Simulation summary

Calculations on tetragonal (P42/nmc) ZrO2 with In on 3.12% of the cation sites and Ta on 3.12% of the cation sites (stress-free, one quasi-random Zr30InTaO64 cell) with DFT-HSE06 (remark: not checked against measurements) yield a mean optical dielectric constant of 4.73.
With DFT-HSE06, we obtain for polar orthorhombic (Pca21) ZrO2 with Sm on 6.25% of the cation sites and compensating vacancies on 1.56% of the O sites (stress-free, one quasi-random Zr30Sm2O63 cell) (remark: not checked against measurements) a mean optical dielectric constant of 4.62.
With DFT-PBEsol, we obtain for polar Pca2₁ HfO2 containing Mg on 9.38% of cation sites together with compensating O-site vacancies on 4.69% of O sites (stress-free, one quasi-random Hf29Mg3O61 cell) (remark: not checked against measurements) a mean optical dielectric constant of 4.92.
With DFT (LDA), we obtain for tetragonal (P42/nmc) HfO2 doped with Y on 6.25% of the cation sites, with compensating vacancies on 1.56% and uncompensated vacancies on 1.56% of the O sites (stress-free, one quasi-random Hf30Y2O62 cell) (remark: not checked against measurements; the atoms moved further after the cell was relaxed, which leaves some stress) a mean optical dielectric constant of 5.37.
With DFT-HSE06, we obtain for Y-doped m-HfO2 (P21/c), 6.25 cat% Y, with 1.56% compensating O vacancies (stress-free, one quasi-random Hf30Y2O63 cell) (remark: not checked against measurements) a mean optical dielectric constant of 4.21.
With r2SCAN+rVV10, we obtain for polar orthorhombic (Pca21) Hf0.5Zr0.5O2 with Pb on 6.25% of the cation sites and compensating vacancies on 3.12% of the O sites (stress-free, one quasi-random Hf15Zr15Pb2O62 cell) (remark: not checked against measurements) a mean optical dielectric constant of 5.02.
Calculations on tetragonal (P42/nmc) ZrO2:B with B at a cation-site fraction of 6.25% and compensating V_O at an O-site fraction of 1.56% (stress-free, one quasi-random Zr30B2O63 cell) with DFT-HSE06 (remark: not checked against measurements; the tetragonal cell is distorted, and is tetragonal only on average) yield a mean optical dielectric constant of 4.57.
With DFT-HSE06, we obtain for tetragonal (P42/nmc) Hf0.5Zr0.5O2 co-doped with 12.5 at.% Ga and 12.5 at.% Ta (cation basis) (stress-free, one quasi-random Hf12Zr12Ga4Ta4O64 cell) (remark: not checked against measurements; the tetragonal cell is distorted, and is tetragonal only on average; the cell is held, and may deform if free) a mean optical dielectric constant of 4.51.
With DFT-HSE06, we obtain for ZrO2 in the monoclinic P21/c phase, La substituting on 6.25% of cation sites and F on 3.12% of anion sites (stress-free, one quasi-random Zr30La2O62F2 cell) (remark: not checked against measurements) a mean optical dielectric constant of 4.42.
With DFT-r2SCAN, we obtain for polar orthorhombic (Pca21) HfO2 with Gd on 6.25% of the cation sites and F on 3.12% of the anion sites (stress-free, one quasi-random Hf30Gd2O62F2 cell) (remark: not checked against measurements) a mean optical dielectric constant of 4.61.
Calculations on Zn-doped m-Hf0.5Zr0.5O2 (P21/c), 9.38 cat% Zn, with 4.69% compensating O vacancies (stress-free, one quasi-random Zr15Hf14Zn3O61 cell) with DFT-PBEsol (remark: not checked against measurements) yield a mean optical dielectric constant of 4.99.
With r2SCAN+rVV10, we obtain for charge-compensated Gd/Sc co-doped polar orthorhombic ZrO2 (Pca2_1) with Gd on 3.12% and Sc on 3.12% of cation sites and vacancies on 1.56% of O sites (stress-free, one quasi-random Zr30GdScO63 cell) (remark: not checked against measurements) a mean optical dielectric constant of 4.99.
Calculations on monoclinic (P21/c) ZrO2 with Sc on 6.25% of the cation sites and Nb on 6.25% of the cation sites (stress-free, one quasi-random Zr28Sc2Nb2O64 cell) with DFT (LDA) (remark: not checked against measurements) yield a mean optical dielectric constant of 5.40.
With DFT (LDA), we obtain for tetragonal HfO2:Te (P42/nmc, Te at 12.5% of cations) (stress-free, one quasi-random Hf28Te4O64 cell) (remark: not checked against measurements; the tetragonal cell is distorted, and is tetragonal only on average) a mean optical dielectric constant of 5.42.
With DFT (LDA), we obtain for monoclinic (P21/c) ZrO2 with Y on 9.38% of the cation sites and V on 9.38% of the cation sites (stress-free, one quasi-random Zr26Y3V3O64 cell) (remark: not checked against measurements) a mean optical dielectric constant of 5.60.
With DFT-PBEsol, we obtain for Ta-doped monoclinic HfO2 (P21/c) with 12.5% of cation sites doped and charge-compensating cation vacancies on 3.12% of cation sites (stress-free, one quasi-random Hf27Ta4O64 cell) (remark: not checked against measurements) a mean optical dielectric constant of 5.04.
Calculations on tetragonal (P42/nmc) HfO2:Al with Al at a cation-site fraction of 6.25% and compensating V_O at an O-site fraction of 1.56% (clamped to the polar phase's (001) plane at -2% biaxial strain, in its own lowest orientation, one quasi-random Hf30Al2O63 cell) with DFT-r2SCAN (remark: not checked against measurements; the tetragonal cell is distorted, and is tetragonal only on average) yield a mean optical dielectric constant of 4.60.
Calculations on monoclinic (P21/c) HfO2 with La on 6.25% of the cation sites, Y on 6.25% of the cation sites and compensating vacancies on 3.12% of the O sites (stress-free, one quasi-random Hf28La2Y2O62 cell) with DFT-HSE06 (remark: not checked against measurements) yield a mean optical dielectric constant of 4.19.
With r2SCAN+rVV10, we obtain for polar Pca2₁ HfO2 containing In on 6.25% of cation sites together with compensating O-site vacancies on 1.56% of O sites (stress-free, one quasi-random Hf30In2O63 cell) (remark: not checked against measurements) a mean optical dielectric constant of 4.69.
With DFT-PBEsol, we obtain for Al,Y-codoped t-Hf0.5Zr0.5O2 (P42/nmc) with 6.25% Al and 6.25% Y on the cation sublattice and 3.12% of O sites vacant for charge compensation (stress-free, one quasi-random Hf14Zr14Al2Y2O62 cell) (remark: not checked against measurements; the tetragonal cell is distorted, and is tetragonal only on average) a mean optical dielectric constant of 5.11.
Calculations on tetragonal (P42/nmc) HfO2:Ga with Ga at a cation-site fraction of 18.8% and compensating V_O at an O-site fraction of 4.69% (stress-free, one quasi-random Hf26Ga6O61 cell) with DFT-HSE06 (remark: not checked against measurements; the tetragonal cell is distorted, and is tetragonal only on average) yield a mean optical dielectric constant of 4.22.
With DFT (LDA), we obtain for the P42/nmc tetragonal modification of Hf0.5Zr0.5O2 (clamped to the polar phase's (001) plane at 0% biaxial strain, in its own lowest orientation, one quasi-random Hf16Zr16O64 cell) (remark: not checked against measurements) a mean optical dielectric constant of 5.37.
Calculations on tetragonal (P42/nmc) ZrO2 co-doped with 3.12 at.% Ca and 6.25 at.% Nb (cation basis) (stress-free, one quasi-random Zr29Nb2CaO64 cell) with r2SCAN+rVV10 (remark: not checked against measurements) yield a mean optical dielectric constant of 5.13.
With r2SCAN+rVV10, we obtain for tetragonal HfO2:Ce (P42/nmc, Ce at 6.25% of cations) (clamped to the polar phase's (001) plane at -3% biaxial strain, in its own lowest orientation, one quasi-random Hf30Ce2O64 cell) (remark: not checked against measurements) a mean optical dielectric constant of 4.91.